Simulation summary

- InOF (Fddd), -0.75% biaxial strain in the (010) plane: PBE maximum first-shell bond length around fluorine 2.157 Å, strain along the (010) plane normal 0.767 %